Computed values

AlZr2O (No. 194) | MACE-MPA-0 (machine-learned potential) (remark: doubtful: it relaxed to a cell whose proportions differ from the given one's by over 8%) | shear modulus (Hill average) 60.55 GPa | Young's modulus (Hill average) 158.8 GPa | elastic constant C11 212.4 GPa | elastic constant C12 102.8 GPa | elastic constant C13 115.3 GPa | elastic constant C33 175.3 GPa
ordered PbSe0.8Te0.2 (No. 87) | GGA-PBEsol | shear modulus (Hill average) 28.56 GPa | Young's modulus (Hill average) 72.27 GPa | elastic constant C11 119.0 GPa | elastic constant C12 26.54 GPa | elastic constant C13 10.60 GPa
PdNiSr2 (No. 194) | MACE-MPA-0 (machine-learned potential) | shear modulus (Hill average) 12.88 GPa | Young's modulus (Hill average) 33.53 GPa | elastic constant C11 60.65 GPa | elastic constant C12 27.71 GPa | elastic constant C13 11.93 GPa | elastic constant C33 39.92 GPa
Ga4Sc2Hf (No. 71) | SevenNet-0 (machine-learned potential) | shear modulus (Hill average) 21.45 GPa | Young's modulus (Hill average) 60.07 GPa | Poisson's ratio (Hill average) 0.400 | longitudinal speed of sound in a polycrystal 4.328 km/s | transverse speed of sound in a polycrystal 1.765 km/s | elastic Debye temperature 223.5 K
ordered Hg0.6Zn0.4Se0.4Te0.6 (No. 44) | PET-OMat-S (machine-learned potential) | shear modulus (Hill average) 16.67 GPa | Young's modulus (Hill average) 43.99 GPa | Poisson's ratio (Hill average) 0.320 | longitudinal speed of sound in a polycrystal 3.047 km/s | transverse speed of sound in a polycrystal 1.569 km/s | elastic Debye temperature 166.1 K
C16Co2F24Se8 (P-1) | rVV10 | shear modulus (Hill average) 5.05 GPa | Young's modulus (Hill average) 13.56 GPa | largest spin moment on one atom 0.789 μB | Poisson's ratio (Hill average) 0.342
Nb (Im-3m) | CHGNet 0.3.0 (machine-learned potential) | shear modulus (Hill average) 9.63 GPa | Young's modulus (Hill average) 28.21 GPa | elastic constant C11 163.5 GPa | elastic constant C12 116.0 GPa | elastic constant C44 4.72 GPa | Poisson's ratio (Hill average) 0.464; vs measured: shear modulus = 37.7 GPa, Young's modulus = 105 GPa (bcc), C11 = 242 GPa (bcc), C12 = 134.5 GPa (bcc, single crystal, 300 K), C44 = 28.7 GPa (bcc, 298 K), Poisson's ratio = 0.38 (annealed)
Ag3Cd2PO6 (C2/m) | MACE-MPA-0 (machine-learned potential) | shear modulus (Hill average) 33.52 GPa | Young's modulus (Hill average) 91.53 GPa | Poisson's ratio (Hill average) 0.365 | longitudinal speed of sound in a polycrystal 4.868 km/s | transverse speed of sound in a polycrystal 2.243 km/s | elastic Debye temperature 311.9 K
Ag2PtTi (No. 11) | EAM (force field) | shear modulus (Hill average) 33.75 GPa | Young's modulus (Hill average) 93.06 GPa | Poisson's ratio (Hill average) 0.379 | longitudinal speed of sound in a polycrystal 3.882 km/s | transverse speed of sound in a polycrystal 1.716 km/s | elastic Debye temperature 226.0 K
AgPbTeF (No. 129) | GGA-PBEsol | shear modulus (Hill average) 21.93 GPa | Young's modulus (Hill average) 58.61 GPa | elastic constant C11 96.31 GPa | elastic constant C12 46.42 GPa | elastic constant C13 49.16 GPa
HgPb2S2Br2 (No. 12), cell parameters taken from Pb2HgS2I2 | rev-vdW-DF2 | shear modulus (Hill average) 3.93 GPa | Young's modulus (Hill average) 10.54 GPa | Poisson's ratio (Hill average) 0.343
La2PtNi (Pmc21) | PET-OMat-S (machine-learned potential) | shear modulus (Hill average) 12.92 GPa | Young's modulus (Hill average) 36.45 GPa | Poisson's ratio (Hill average) 0.411 | longitudinal speed of sound in a polycrystal 3.060 km/s | transverse speed of sound in a polycrystal 1.192 km/s | elastic Debye temperature 139.0 K
In2AgAu3 (No. 156) | PET-OMat-S (machine-learned potential) | shear modulus (Hill average) 14.59 GPa | Young's modulus (Hill average) 41.20 GPa | elastic constant C11 77.14 GPa | elastic constant C12 69.10 GPa | elastic constant C13 77.23 GPa | elastic constant C33 145.8 GPa
Ni3PtPd3Mn (No. 115) | PET-OMat-S (machine-learned potential) | shear modulus (Hill average) 62.52 GPa | Young's modulus (Hill average) 166.8 GPa | elastic constant C11 217.5 GPa | elastic constant C12 154.3 GPa | elastic constant C13 138.4 GPa | elastic constant C33 213.2 GPa
ScSeF (No. 12), cell parameters taken from InSeF | r2SCAN+D3(BJ) | shear modulus (Hill average) 12.53 GPa | Young's modulus (Hill average) 31.14 GPa | Poisson's ratio (Hill average) 0.243
AlTl2MgCa (No. 119) | MACE-MPA-0 (machine-learned potential) | shear modulus (Hill average) 6.49 GPa | Young's modulus (Hill average) 18.38 GPa | elastic constant C11 40.36 GPa | elastic constant C12 38.38 GPa | elastic constant C13 30.15 GPa | elastic constant C33 51.22 GPa
Zn7SrO8 (No. 156) | MACE-MPA-0+D3(BJ) (machine-learned potential) | shear modulus (Hill average) 27.03 GPa | Young's modulus (Hill average) 75.40 GPa | elastic constant C11 157.5 GPa | elastic constant C12 109.3 GPa | elastic constant C13 92.76 GPa | elastic constant C33 170.3 GPa
Cd3Mg3S4Se2 (No. 156), cell parameters taken from Mg3Zn3S4Se2 | r²SCAN | shear modulus (Hill average) 8.79 GPa | Young's modulus (Hill average) 25.59 GPa | elastic constant C11 105.8 GPa | elastic constant C12 92.50 GPa | elastic constant C13 82.97 GPa
HfCoAl5 (P4/mmm) | PET-OMat-S (machine-learned potential) | shear modulus (Hill average) 75.14 GPa | Young's modulus (Hill average) 184.2 GPa | elastic constant C11 217.1 GPa | elastic constant C12 52.28 GPa | elastic constant C13 59.73 GPa | elastic constant C33 230.6 GPa
InTlBr6 (R-3) | DFT-LDA | shear modulus (Hill average) 13.78 GPa | Young's modulus (Hill average) 37.03 GPa | elastic constant C11 57.68 GPa | elastic constant C12 32.69 GPa | elastic constant C13 30.43 GPa
La4Al3InO12 (P-1) | MACE-MPA-0 (machine-learned potential) | shear modulus (Hill average) 90.42 GPa | Young's modulus (Hill average) 230.6 GPa | Poisson's ratio (Hill average) 0.275 | longitudinal speed of sound in a polycrystal 6.679 km/s | transverse speed of sound in a polycrystal 3.720 km/s | elastic Debye temperature 538.9 K
Al3Ir2Nb (No. 123) | PET-OMat-S (machine-learned potential) | shear modulus (Hill average) 99.88 GPa | Young's modulus (Hill average) 254.6 GPa | elastic constant C11 344.7 GPa | elastic constant C12 99.41 GPa | elastic constant C13 136.9 GPa | elastic constant C33 260.8 GPa
Sr2TiBiS6 (R-3) | MACE-MPA-0 (machine-learned potential) | shear modulus (Hill average) 10.61 GPa | Young's modulus (Hill average) 29.87 GPa | elastic constant C11 90.29 GPa | elastic constant C12 61.09 GPa | elastic constant C13 38.98 GPa | elastic constant C33 56.50 GPa
W2N (ditungsten nitride) (No. 162) | MACE-MPA-0 (machine-learned potential) | shear modulus (Hill average) 87.78 GPa | Young's modulus (Hill average) 238.5 GPa | elastic constant C11 378.3 GPa | elastic constant C12 210.9 GPa | elastic constant C13 250.0 GPa | elastic constant C33 350.1 GPa; vs measured: W2N (fcc, Fm-3m): Young's modulus = 388 GPa (N-deficient film, residual compressive stress 1.78 GPa)